Computed values

Task: estimate the r2SCAN on HSE06 geometries result for the Mn_Ga–Cd_Ga pair in hexagonal GaN (charge +1, spin 1, about Cs symmetry, nucleus: Ga with 4 N at 1.92 to 2.02 Å, 3.19 Å from the atom with the most spin, mean of 2 alike).
Answer: ⁶⁹Ga quadrupolar coupling constant CQ 22.5 MHz and net spin within the atom's Voronoi cell 0.009 electrons

Task: estimate the DFT (r2SCAN) result for an added fluorine atom in amorphous Ir₄₅Ta₅₅ (energetically most favourable site in one cell, with tantalum neighbours 2.13, 2.22 and 2.22 Å away, ZPVE omitted) (remark: not checked against measurements; a site's energy may be too low, if the glass itself settled; a most stable site has a host atom moved to another place, and a lower one may have been missed; a learned potential made the glass).
Answer: dissolution energy per atom from gaseous F₂ at the most stable site -2.73 eV